{"formula": "ordered Si1.5Ge1.5N4", "sg": "#6", "case": "neutral Si-site vacancy (site 1 of 3), 28 atoms/cell", "xc": "PBE", "total spin moment per cell [Bohr magnetons]": 4, "maximum local spin moment [Bohr magnetons]": 1.036}
{"formula": "Be5O4S", "sg": "#160", "case": "As substitutional on S, site fraction 1/4", "xc": "PBE+D3(BJ)", "remark": "doubtful", "total spin moment per cell [Bohr magnetons]": 0.000, "maximum local spin moment [Bohr magnetons]": 0.000}
{"formula": "ordered In0.25Ga0.375Al0.375N", "sg": "#6", "case": "Mn substitutional on Al (site 2 of 3), site fraction 1/6", "xc": "PBEsol", "total spin moment per cell [Bohr magnetons]": 4, "maximum local spin moment [Bohr magnetons]": 3.443}
{"formula": "GeSi3", "sg": "P21/m", "case": "neutral H interstitial, 32-atom cell", "xc": "LDA", "remark": "doubtful", "total spin moment per cell [Bohr magnetons]": 0.000, "maximum local spin moment [Bohr magnetons]": 0.000}
{"formula": "GaAl3PAs3", "sg": "R3m", "case": "neutral As vacancy (site 2 of 3), 32-atom cell", "xc": "LDA", "remark": "doubtful", "total spin moment per cell [Bohr magnetons]": 0.000, "maximum local spin moment [Bohr magnetons]": 0.000}
{"formula": "ordered Sn0.5Si0.5C", "sg": "#156", "case": "neutral Sn-site vacancy (site 3 of 3), 36 atoms/cell", "xc": "PBE", "remark": "doubtful: the moment doesn't fit the electron count, so bands are partly filled on this k-mesh", "total spin moment per cell [Bohr magnetons]": 2.16, "maximum local spin moment [Bohr magnetons]": 0.336}
{"formula": "MgCdTe2", "sg": "P3m1", "case": "Bi substituting for Te (next to 3 Cd and 1 Mg), 1 in 18", "xc": "r2SCAN", "total spin moment per cell [Bohr magnetons]": 0.999, "maximum local spin moment [Bohr magnetons]": 0.251}
{"formula": "MgZn2Te3", "sg": "P3m1", "case": "P substituting for Te (next to 1 Mg and 3 Zn), 8.33% P", "xc": "PBEsol", "remark": "doubtful", "total spin moment per cell [Bohr magnetons]": 0.410, "maximum local spin moment [Bohr magnetons]": 0.041}
{"formula": "enargite-type Cu3PS4", "case": "neutral S-on-Cu antisite (site 2 of 2), 32 atoms/cell", "xc": "PBE", "total spin moment per cell [Bohr magnetons]": 0.998, "maximum local spin moment [Bohr magnetons]": 0.227}
{"formula": "ordered InP0.5As0.5", "sg": "#160", "case": "Pb substitutional on In (next to 1 As and 3 P), site fraction 1/14", "xc": "PBE+D3(BJ)", "remark": "doubtful", "total spin moment per cell [Bohr magnetons]": 0.000, "maximum local spin moment [Bohr magnetons]": 0.000}
{"formula": "ordered In0.5Ga0.5S0.25Te0.75", "sg": "#156", "case": "Pb substitutional on In (next to 1 In and 3 Te), site fraction 1/8", "xc": "PBEsol+D3(BJ)", "remark": "doubtful: the moment doesn't fit the electron count, so bands are partly filled on this k-mesh", "total spin moment per cell [Bohr magnetons]": 0.687, "maximum local spin moment [Bohr magnetons]": 0.161}
{"formula": "HfSnS4", "sg": "#164", "case": "Bi substitutional on Sn, site fraction 1/4", "xc": "WC", "remark": "doubtful", "total spin moment per cell [Bohr magnetons]": 0.010, "maximum local spin moment [Bohr magnetons]": 0.002}
{"formula": "2H-MoS2", "sg": "P63/mmc", "case": "Sc substituting for Mo, 1 in 8", "xc": "PBE+D3(BJ)", "remark": "doubtful: the moment doesn't fit the electron count, so bands are partly filled on this k-mesh", "total spin moment per cell [Bohr magnetons]": 1.155, "maximum local spin moment [Bohr magnetons]": 0.219}
{"formula": "Ca2Mg4AsN3", "sg": "#1", "case": "La substitutional on Ca (5-fold site), site fraction 1/6", "xc": "r2SCAN", "total spin moment per cell [Bohr magnetons]": 1, "maximum local spin moment [Bohr magnetons]": 0.063}
{"formula": "MnMoO4", "sg": "P2/c", "case": "neutral Mn-on-Mo antisite, 24-atom cell", "xc": "LDA", "remark": "not the ground state", "total spin moment per cell [Bohr magnetons]": 11.02, "maximum local spin moment [Bohr magnetons]": 2.101}
{"formula": "ordered Ga0.5Al0.5P", "sg": "#31", "case": "neutral Al-site vacancy, 32 atoms/cell", "xc": "HSE06", "remark": "doubtful", "total spin moment per cell [Bohr magnetons]": 3}
{"formula": "ordered AlSe0.75S0.25", "sg": "#156", "case": "Si substitutional on Al (site 2 of 4), site fraction 1/16", "xc": "PBE+D3(BJ)", "remark": "doubtful", "total spin moment per cell [Bohr magnetons]": 0.111, "maximum local spin moment [Bohr magnetons]": 0.004}
{"formula": "CaZnO2", "sg": "#156", "case": "Ag substitutional on Ca (site 1 of 3), site fraction 1/12", "xc": "PBEsol+U", "total spin moment per cell [Bohr magnetons]": 0.994, "maximum local spin moment [Bohr magnetons]": 0.326}
{"formula": "ordered Mg0.75Zn0.25O", "sg": "#166", "case": "neutral H at an interstitial site, 32 atoms/cell", "xc": "PBEsol", "remark": "doubtful", "total spin moment per cell [Bohr magnetons]": 0.124, "maximum local spin moment [Bohr magnetons]": 0.018}
{"formula": "α-NaH2N", "sg": "Fddd", "case": "neutral H vacancy, 32-atom cell", "xc": "PBE+D3(BJ)", "total spin moment per cell [Bohr magnetons]": 1, "maximum local spin moment [Bohr magnetons]": 0.810}
{"formula": "rock-salt LiCl", "sg": "#225", "case": "neutral Cl-site vacancy, 32 atoms/cell", "xc": "PBE", "total spin moment per cell [Bohr magnetons]": 1, "maximum local spin moment [Bohr magnetons]": 0.018}
{"formula": "BiSbSeTe2", "case": "Sn substituting for Bi in a sheet, 1 in 4", "xc": "PBE+rVV10L", "remark": "doubtful", "total spin moment per cell [Bohr magnetons]": 0.000, "maximum local spin moment [Bohr magnetons]": 0.000}
{"formula": "tetragonal perovskite PbTiO3", "case": "Nb substitutional on Ti, +2% (001) epitaxial strain, dopant fraction 1/8", "xc": "HSEsol", "remark": "doubtful", "total spin moment per cell [Bohr magnetons]": 0.500, "maximum local spin moment [Bohr magnetons]": 0.074}
{"formula": "rhombohedral perovskite LaAlO3", "case": "neutral La-site vacancy, 40 atoms/cell", "xc": "PBE", "remark": "doubtful: the moment doesn't fit the electron count, so bands are partly filled on this k-mesh", "total spin moment per cell [Bohr magnetons]": 1.664, "maximum local spin moment [Bohr magnetons]": 0.082}
{"formula": "ZnSiO3", "sg": "R32", "case": "Ga substituting for Si, 1 in 8", "xc": "PBEsol", "remark": "doubtful", "total spin moment per cell [Bohr magnetons]": 0.226, "maximum local spin moment [Bohr magnetons]": 0.019}
{"formula": "2H-CuAlO2", "sg": "P63/mmc", "case": "neutral Al vacancy, 32-atom cell", "xc": "PBEsol", "remark": "doubtful", "total spin moment per cell [Bohr magnetons]": 2.999}
{"formula": "ordered In0.6Ga0.2Al0.2As", "sg": "#8", "case": "neutral In-on-As antisite (next to 3 Al and 1 In), 30 atoms/cell", "xc": "PBEsol", "remark": "doubtful", "total spin moment per cell [Bohr magnetons]": 0.223, "maximum local spin moment [Bohr magnetons]": 0.040}
{"formula": "Ga3ScAl2N6", "sg": "#157", "case": "Pb substitutional on Ga, with 16.7% lead", "xc": "PBE", "total spin moment per cell [Bohr magnetons]": 0.937, "maximum local spin moment [Bohr magnetons]": 0.139}
{"formula": "SiO2", "sg": "#5", "case": "Ga substitutional on Si (site 3 of 3), site fraction 1/8", "xc": "PBE+D3", "total spin moment per cell [Bohr magnetons]": 1, "maximum local spin moment [Bohr magnetons]": 0.173}
{"formula": "ordered WS0.5Se1.5", "sg": "#156", "case": "Fe substitutional on W (next to 6 Se), with 12.5% iron", "xc": "rev-vdW-DF2", "total spin moment per cell [Bohr magnetons]": 2.003, "maximum local spin moment [Bohr magnetons]": 1.827}
{"formula": "ordered Hf0.5Zr0.5O2", "sg": "#11", "case": "neutral Hf-site vacancy, 24 atoms/cell", "xc": "RPBE", "total spin moment per cell [Bohr magnetons]": 2, "maximum local spin moment [Bohr magnetons]": 0.993}
{"formula": "BiSbS3", "case": "Sn substituting for Bi in a sheet, 1 in 4", "xc": "PBEsol", "remark": "doubtful: the moment doesn't fit the electron count, so bands are partly filled on this k-mesh", "total spin moment per cell [Bohr magnetons]": 0.778, "maximum local spin moment [Bohr magnetons]": 0.154}